Relaxed structures from a DFT study of Hf(NMe2)4 adsorbed on fluorinated MgO(111), with 13.1 bridging F per nm²

They can include metastable forms and reference structures, such as a clean host or a free molecule. Learned potentials proposed many of the starting structures, and made any amorphous part.

A slab (C8F24H24HfMg36N4O24), relaxed in r2SCAN+rVV10 with the first 24 atoms held:
121
Lattice="10.2758 0 0 -5.1379 8.8991 0 0 0 31" pbc="T T F"
F 3.424 0.003 5
F 8.561 0.003 5
F 0.855 1.486 5
F 5.992 1.486 5
F -1.715 2.969 5
F 3.424 2.969 5
F 0.855 4.452 5
F 5.992 4.452 5
F -1.714 5.936 5
F 3.424 5.936 5
F -4.283 7.419 5
F 0.855 7.419 5
Mg -0.002 0.003 5.961
Mg 5.136 0.003 5.961
Mg 2.567 1.486 5.961
Mg 7.705 1.486 5.961
Mg -0.002 2.969 5.961
Mg 5.136 2.969 5.961
Mg -2.571 4.452 5.961
Mg 2.567 4.452 5.961
Mg -0.002 5.936 5.961
Mg 5.136 5.936 5.961
Mg -2.571 7.419 5.961
Mg 2.567 7.419 5.961
O 1.711 0.003 7.178
O 6.849 0.002 7.176
O -0.858 1.486 7.177
O 4.279 1.486 7.177
O 1.711 2.969 7.178
O 6.849 2.969 7.176
O -0.858 4.452 7.177
O 4.279 4.452 7.176
O -3.427 5.936 7.176
O 1.711 5.935 7.177
O -0.858 7.418 7.176
O 4.28 7.419 7.177
Mg 3.422 0.002 8.389
Mg 8.562 0.003 8.389
Mg 0.855 1.486 8.392
Mg 5.992 1.485 8.386
Mg -1.713 2.968 8.389
Mg 3.422 2.969 8.39
Mg 0.855 4.451 8.39
Mg 5.992 4.453 8.384
Mg -1.714 5.935 8.387
Mg 3.423 5.936 8.388
Mg -4.283 7.42 8.389
Mg 0.855 7.418 8.387
O 5.137 0.002 9.599
O 10.273 0.003 9.603
O 2.566 1.485 9.604
O 7.704 1.484 9.596
O -0.001 2.969 9.604
O 5.137 2.969 9.597
O -2.571 4.453 9.597
O 2.566 4.454 9.601
O -0.001 5.935 9.601
O 5.135 5.934 9.598
O -2.569 7.417 9.597
O 2.567 7.418 9.601
Mg 1.712 0.002 10.825
Mg 6.848 0.002 10.81
Mg -0.858 1.485 10.821
Mg 4.278 1.485 10.816
Mg 1.711 2.968 10.829
Mg 6.845 2.969 10.805
Mg -0.857 4.451 10.817
Mg 4.281 4.456 10.81
Mg -3.425 5.933 10.81
Mg 1.711 5.935 10.815
Mg -0.857 7.417 10.812
Mg 4.281 7.419 10.818
F 8.555 0.004 11.778
F 0.851 1.482 11.784
F 5.997 1.485 11.773
F 3.43 2.978 11.766
F 8.55 2.966 11.759
F 0.855 4.456 11.783
F 5.994 4.451 11.778
F -1.714 5.936 11.777
F 3.422 5.935 11.779
F -4.278 7.411 11.761
F 0.855 7.419 11.78
F -1.711 8.896 11.773
H 4.512 2.028 13.817
H -1.736 4.188 13.866
H 5.105 6.62 13.972
H 3.979 7.979 14.042
H 7.596 1.854 14.129
H 3.784 0.485 14.285
H 3.22 4.152 14.279
H -0.065 4.47 14.362
C 3.931 1.52 14.599
C -0.996 3.976 14.648
C 4.752 7.449 14.602
N 2.664 2.176 14.83
N -0.796 2.554 14.824
H -2.864 6.917 14.877
C 8.221 1.864 15.035
N -4.441 8.336 14.961
C 2.842 3.581 15.142
H 8.388 0.816 15.321
Hf 0.833 1.445 15.333
H 1.893 4.038 15.446
H 4.561 1.521 15.505
H 4.282 6.993 15.489
H -1.364 4.448 15.572
C -3.36 7.597 15.589
H 7.628 2.326 15.839
H 3.549 3.727 15.974
H -2.587 8.273 15.976
H -3.713 6.992 16.439
N 0.918 1.657 17.365
H 2.999 1.385 17.482
H -1.137 2.003 17.643
C 2.133 1.514 18.137
C -0.221 1.884 18.226
H 2.094 0.648 18.817
H 2.322 2.402 18.761
H -0.095 2.795 18.832
H -0.379 1.052 18.93

A slab (C8F24H24HfMg36N4O24), relaxed in r2SCAN+rVV10 with the first 24 atoms held:
121
Lattice="10.2758 0 0 -5.1379 8.8991 0 0 0 31" pbc="T T F"
F 3.424 0.003 5
F 8.561 0.003 5
F 0.855 1.486 5
F 5.992 1.486 5
F -1.715 2.969 5
F 3.424 2.969 5
F 0.855 4.452 5
F 5.992 4.452 5
F -1.714 5.936 5
F 3.424 5.936 5
F -4.283 7.419 5
F 0.855 7.419 5
Mg -0.002 0.003 5.961
Mg 5.136 0.003 5.961
Mg 2.567 1.486 5.961
Mg 7.705 1.486 5.961
Mg -0.002 2.969 5.961
Mg 5.136 2.969 5.961
Mg -2.571 4.452 5.961
Mg 2.567 4.452 5.961
Mg -0.002 5.936 5.961
Mg 5.136 5.936 5.961
Mg -2.571 7.419 5.961
Mg 2.567 7.419 5.961
O 1.71 0.004 7.176
O 6.849 0.004 7.178
O -0.859 1.486 7.178
O 4.28 1.486 7.177
O 1.711 2.97 7.176
O 6.849 2.969 7.178
O -0.859 4.452 7.176
O 4.279 4.452 7.177
O -3.427 5.935 7.176
O 1.711 5.936 7.176
O -0.858 7.419 7.176
O 4.279 7.419 7.177
Mg 3.424 0.004 8.385
Mg 8.56 0.004 8.392
Mg 0.853 1.487 8.388
Mg 5.994 1.486 8.393
Mg 3.424 2.969 8.387
Mg 8.561 2.968 8.392
Mg 0.854 4.453 8.386
Mg 5.992 4.451 8.389
Mg -1.714 5.936 8.385
Mg 3.424 5.937 8.387
Mg 0.856 7.421 8.389
Mg 5.991 7.419 8.386
O -0.002 0.004 9.6
O 5.136 0.004 9.601
O 2.568 1.488 9.596
O 7.706 1.486 9.607
O -0.002 2.972 9.6
O 5.135 2.971 9.601
O -2.571 4.453 9.601
O 2.567 4.454 9.6
O 0 5.936 9.596
O 5.135 5.936 9.597
O -2.571 7.42 9.593
O 2.568 7.419 9.602
Mg 1.708 0.003 10.805
Mg 6.851 0.005 10.832
Mg -0.858 1.486 10.827
Mg 4.278 1.488 10.815
Mg 1.712 2.973 10.81
Mg 6.849 2.97 10.827
Mg -0.857 4.454 10.813
Mg 4.278 4.453 10.814
Mg -3.425 5.935 10.808
Mg 1.712 5.935 10.812
Mg -0.858 7.423 10.805
Mg 4.28 7.417 10.814
F 3.414 0.004 11.769
F 0.862 1.494 11.766
F 5.987 1.49 11.775
F -1.71 2.974 11.778
F 3.421 2.971 11.781
F 0.854 4.454 11.781
F 5.986 4.458 11.773
F -1.709 5.945 11.765
F 3.423 5.936 11.781
F -4.279 7.412 11.768
F 0.853 7.412 11.771
F 3.43 8.896 11.781
H 1.07 0.195 13.816
H -0.223 8.413 13.775
H 7.215 5.102 13.861
H -1.485 4.327 14.055
H 4.938 1.207 14.283
H 1.036 2.649 14.324
H 1.784 6.972 14.326
H 4.809 8.118 14.275
C 0.342 0.011 14.615
C 5.194 0.191 14.591
C -2.417 4.567 14.571
N 6.601 0.092 14.905
N -0.397 1.209 14.943
H 5.218 4.064 14.933
N 7.215 3.37 15.061
C 0.491 2.322 15.223
C 1.854 7.627 15.208
H -2.185 5.274 15.386
Hf 7.939 1.508 15.482
H -4.23 8.531 15.481
H -0.576 8.821 15.454
H -0.069 3.191 15.594
H 2.892 7.587 15.562
C 5.936 3.678 15.672
H 1.24 2.067 15.988
H 1.228 7.189 16.001
H 5.487 2.784 16.121
H 6.031 4.429 16.471
N 7.904 1.28 17.513
H 5.894 0.672 17.579
H -0.364 1.816 17.835
C 6.722 0.903 18.255
C 9.02 1.533 18.398
H 6.9 0.009 18.873
H 6.387 1.702 18.936
H 9.275 0.643 18.994
H 8.803 2.345 19.111

A slab (C8F24H24HfMg36N4O24), relaxed in r2SCAN+rVV10 with the first 24 atoms held:
121
Lattice="10.2758 0 0 -5.1379 8.8991 0 0 0 31" pbc="T T F"
F 3.424 0.003 5
F 8.561 0.003 5
F 0.855 1.486 5
F 5.992 1.486 5
F -1.715 2.969 5
F 3.424 2.969 5
F 0.855 4.452 5
F 5.992 4.452 5
F -1.714 5.936 5
F 3.424 5.936 5
F -4.283 7.419 5
F 0.855 7.419 5
Mg -0.002 0.003 5.961
Mg 5.136 0.003 5.961
Mg 2.567 1.486 5.961
Mg 7.705 1.486 5.961
Mg -0.002 2.969 5.961
Mg 5.136 2.969 5.961
Mg -2.571 4.452 5.961
Mg 2.567 4.452 5.961
Mg -0.002 5.936 5.961
Mg 5.136 5.936 5.961
Mg -2.571 7.419 5.961
Mg 2.567 7.419 5.961
O 1.711 0.003 7.177
O 6.849 0.003 7.177
O -0.858 1.486 7.177
O 4.28 1.486 7.177
O 1.711 2.969 7.177
O 6.849 2.969 7.177
O -0.858 4.452 7.177
O 4.279 4.452 7.177
O -3.427 5.935 7.176
O 1.711 5.935 7.177
O -0.858 7.419 7.178
O 4.279 7.419 7.176
Mg 3.424 0.003 8.389
Mg 8.56 0.003 8.39
Mg 0.855 1.486 8.388
Mg 5.993 1.485 8.389
Mg -1.714 2.969 8.387
Mg 3.423 2.969 8.388
Mg 0.855 4.452 8.389
Mg 5.993 4.453 8.387
Mg -1.714 5.936 8.388
Mg 3.423 5.936 8.387
Mg -4.283 7.419 8.386
Mg 0.855 7.419 8.39
O -0.001 0.003 9.598
O 5.138 0.003 9.602
O 2.567 1.487 9.6
O 7.705 1.487 9.6
O -0.002 2.97 9.601
O 5.136 2.97 9.598
O -2.57 4.453 9.599
O 2.567 4.452 9.6
O -0.002 5.935 9.601
O 5.136 5.936 9.597
O -2.571 7.418 9.598
O 2.566 7.417 9.601
Mg 1.708 0.003 10.812
Mg 6.846 0.002 10.825
Mg -0.859 1.488 10.815
Mg 4.28 1.487 10.819
Mg 1.712 2.97 10.818
Mg 6.851 2.971 10.81
Mg -0.858 4.452 10.817
Mg 4.28 4.452 10.811
Mg -3.426 5.938 10.813
Mg 1.711 5.935 10.817
Mg -0.856 7.417 10.816
Mg 4.282 7.417 10.81
F 3.422 0.001 11.763
F 8.564 0 11.763
F 0.854 1.486 11.776
F 5.992 1.493 11.776
F 3.426 2.972 11.778
F 8.559 2.97 11.78
F 0.855 4.452 11.78
F 5.993 4.456 11.767
F -1.716 5.934 11.778
F 3.427 5.932 11.774
F -4.284 7.419 11.778
F 0.853 7.415 11.782
H 2.632 1.13 13.863
H 6.047 2.803 13.895
H 3.141 7.446 13.866
H 9.449 0.76 13.96
H -1.675 7.665 13.973
H 7.06 4.146 14.439
H 5.289 4.271 14.524
C 6.14 3.584 14.665
C 3.083 1.293 14.852
H 3.389 2.341 14.911
C 2.766 7.675 14.873
C 8.995 0.905 14.951
H 1.815 7.145 14.992
C -1.31 7.922 14.978
N 7.737 0.198 15.083
N 4.212 0.415 15.084
H 8.851 1.979 15.101
H -0.464 7.262 15.197
H 2.286 1.134 15.595
H 3.479 7.238 15.591
H 9.735 0.558 15.691
H -2.115 7.668 15.687
Hf 6.016 0.978 15.874
N 6.161 2.993 15.987
H 7.196 4.565 16.947
C 6.272 3.974 17.038
H 5.431 4.684 17.019
N 5.977 0.256 17.77
H 8.059 0.033 17.93
H 3.884 0.296 17.94
H 6.279 3.482 18.012
C 4.763 0.009 18.522
C 2.016 8.762 18.517
H 1.986 7.695 18.788
H -0.478 7.844 18.786
H 7.247 0.431 19.455
H 4.747 0.578 19.462

A slab (C8F24H24HfMg36N4O24), relaxed in r2SCAN+rVV10 with the first 24 atoms held:
121
Lattice="10.2758 0 0 -5.1379 8.8991 0 0 0 31" pbc="T T F"
F 3.424 0.003 5
F 8.561 0.003 5
F 0.855 1.486 5
F 5.992 1.486 5
F -1.715 2.969 5
F 3.424 2.969 5
F 0.855 4.452 5
F 5.992 4.452 5
F -1.714 5.936 5
F 3.424 5.936 5
F -4.283 7.419 5
F 0.855 7.419 5
Mg -0.002 0.003 5.961
Mg 5.136 0.003 5.961
Mg 2.567 1.486 5.961
Mg 7.705 1.486 5.961
Mg -0.002 2.969 5.961
Mg 5.136 2.969 5.961
Mg -2.571 4.452 5.961
Mg 2.567 4.452 5.961
Mg -0.002 5.936 5.961
Mg 5.136 5.936 5.961
Mg -2.571 7.419 5.961
Mg 2.567 7.419 5.961
O 1.711 0.003 7.176
O 6.848 0.003 7.177
O -0.859 1.486 7.176
O 4.28 1.486 7.177
O 1.71 2.97 7.176
O 6.848 2.97 7.177
O -0.859 4.453 7.177
O 4.28 4.453 7.177
O -3.427 5.935 7.177
O 1.71 5.936 7.177
O -0.859 7.419 7.177
O 4.28 7.419 7.176
Mg 3.424 0.002 8.39
Mg 8.561 0.003 8.387
Mg 0.854 1.487 8.386
Mg 5.992 1.487 8.387
Mg -1.715 2.97 8.388
Mg 3.423 2.97 8.388
Mg 0.854 4.454 8.389
Mg 5.992 4.453 8.389
Mg -1.715 5.937 8.39
Mg 3.423 5.936 8.388
Mg -4.283 7.418 8.388
Mg 0.853 7.419 8.389
O -0.002 0.004 9.597
O 5.137 0.004 9.6
O 2.566 1.488 9.598
O 7.704 1.488 9.598
O -0.003 2.969 9.598
O 5.136 2.97 9.601
O 2.568 4.454 9.599
O 7.704 4.453 9.601
O -0.003 5.937 9.602
O 5.135 5.936 9.601
O -2.572 7.418 9.6
O 2.567 7.419 9.599
Mg 1.707 0.004 10.811
Mg 6.848 0.006 10.809
Mg -0.857 1.488 10.812
Mg 4.281 1.487 10.816
Mg 1.711 2.968 10.811
Mg 6.847 2.97 10.816
Mg -0.862 4.454 10.817
Mg 4.279 4.455 10.817
Mg -3.428 5.936 10.818
Mg 1.711 5.937 10.818
Mg -0.858 7.417 10.826
Mg 4.278 7.419 10.812
F 3.419 0.004 11.762
F 8.563 0.006 11.767
F 0.854 1.487 11.777
F 5.994 1.486 11.779
F 3.422 2.971 11.775
F 8.559 2.967 11.776
F 0.854 4.451 11.763
F 5.991 4.453 11.78
F -1.719 5.934 11.782
F 3.423 5.94 11.781
F 0.859 7.424 11.775
F 5.987 7.42 11.776
H 3.692 1.292 13.861
H -0.401 3.981 13.899
H -2.905 8.148 13.915
H 1.965 8.116 13.884
H 2.063 4.306 13.963
H 7.851 0.72 14.441
H 3.611 8.087 14.523
C 2.617 8.543 14.661
C 4.086 0.995 14.844
H 5.123 1.334 14.907
C -0.44 4.455 14.89
C -2.501 7.992 14.926
C 1.931 4.77 14.951
H -1.417 4.941 14.98
N 0.634 5.404 15.083
H 2.734 5.499 15.089
H -2.569 6.921 15.142
N -1.139 8.464 15.051
H 3.504 1.551 15.596
H -0.405 3.642 15.634
H -3.175 8.509 15.628
H 2.069 3.973 15.699
Hf 0.324 7.277 15.856
N 2.071 8.292 15.978
H 8.174 0.996 16.957
H 3.906 8.355 17.021
C 2.902 8.806 17.038
N -0.323 6.939 17.749
H -1.474 8.69 17.875
H 0.669 5.099 17.951
H 2.45 8.591 18.007
C 0.006 5.756 18.519
C -1.222 7.813 18.475
H -2.161 7.302 18.737
H -0.894 5.181 18.783
H -0.772 8.165 19.415
H 0.512 6.016 19.46

A slab (C8F24H24HfMg36N4O24), relaxed in r2SCAN+rVV10 with the first 24 atoms held:
121
Lattice="10.2758 0 0 -5.1379 8.8991 0 0 0 31" pbc="T T F"
F 3.424 0.003 5
F 8.561 0.003 5
F 0.855 1.486 5
F 5.992 1.486 5
F -1.715 2.969 5
F 3.424 2.969 5
F 0.855 4.452 5
F 5.992 4.452 5
F -1.714 5.936 5
F 3.424 5.936 5
F -4.283 7.419 5
F 0.855 7.419 5
Mg -0.002 0.003 5.961
Mg 5.136 0.003 5.961
Mg 2.567 1.486 5.961
Mg 7.705 1.486 5.961
Mg -0.002 2.969 5.961
Mg 5.136 2.969 5.961
Mg -2.571 4.452 5.961
Mg 2.567 4.452 5.961
Mg -0.002 5.936 5.961
Mg 5.136 5.936 5.961
Mg -2.571 7.419 5.961
Mg 2.567 7.419 5.961
O 1.711 0.003 7.179
O -0.85 1.485 7.173
O 4.274 1.481 7.173
O 1.707 2.97 7.181
O 6.849 2.969 7.183
O -0.851 4.454 7.174
O 4.274 4.459 7.173
O -3.429 5.943 7.174
O 1.711 5.936 7.18
O -0.856 7.422 7.179
O 4.282 7.416 7.18
O 1.709 8.895 7.173
Mg 3.427 0.013 8.375
Mg 0.845 1.485 8.377
Mg 6.018 1.531 8.44
Mg 3.415 2.97 8.365
Mg 8.511 2.969 8.441
Mg 6.017 4.407 8.44
Mg 0.844 4.454 8.377
Mg -1.71 5.942 8.366
Mg 3.428 5.926 8.376
Mg -4.277 7.412 8.376
Mg 0.86 7.427 8.375
Mg 3.429 8.896 8.365
O 5.141 0.011 9.61
O 7.755 1.406 9.566
O 2.546 1.486 9.609
O -0.012 2.97 9.617
O 5.042 2.971 9.565
O -2.524 4.532 9.568
O 2.547 4.454 9.609
O 5.141 5.926 9.616
O 0.009 5.954 9.611
O -2.56 7.438 9.608
O 2.579 7.401 9.607
O -5.127 8.885 9.61
Mg 6.867 0.029 10.746
Mg 4.293 1.513 10.748
Mg -3.413 5.91 10.744
Mg 1.713 0.006 10.8
Mg 9.389 1.485 10.756
Mg 1.706 2.969 10.802
Mg 4.295 4.425 10.756
Mg -0.891 4.453 10.754
Mg 1.716 5.938 10.793
Mg -0.855 7.428 10.801
Mg 4.283 7.414 10.803
F 3.435 0.024 11.792
F 8.553 0.018 11.813
F 0.834 1.486 11.793
F 3.44 2.969 11.814
F 0.834 4.461 11.787
F -1.731 5.922 11.814
F 3.435 5.916 11.792
F -4.267 7.402 11.784
F 0.87 7.44 11.787
F 5.947 1.405 11.89
F -1.606 2.97 11.938
F 5.95 4.534 11.929
Mg 6.856 2.964 12.427
H 0.152 5.987 13.655
H -3.308 5.996 13.868
H 0.456 3.524 13.97
H 6.829 0.6 14.117
H 4.788 1.856 14.104
H 5.254 6.326 14.125
H 8.382 1.382 14.409
N 6.713 2.702 14.495
H 4.771 3.561 14.582
C 6.247 6.423 14.582
H -1.06 6.829 14.628
C 7.332 1.372 14.712
C -0.292 6.053 14.651
H -3.786 7.492 14.654
C 5.258 2.6 14.758
C 0.11 3.698 14.994
N -0.859 4.783 15.063
H 0.496 6.371 15.349
H -0.327 2.758 15.361
H 0.988 3.908 15.624
H 7.277 1.065 15.765
H 5.051 2.288 15.791
Hf 7.624 4.229 15.757
N 6.333 5.754 15.873
H 4.382 6.22 16.527
C 5.429 6.305 16.852
H 5.63 7.372 17.023
N 7.877 3.391 17.577
H 5.776 3.265 17.702
H -0.316 3.411 17.798
H 5.536 5.788 17.807
C 6.67 2.988 18.273
C -1.207 3.076 18.332
H 6.63 1.901 18.437
H -1.113 1.993 18.508
H 6.587 3.474 19.255
H -1.215 3.567 19.315
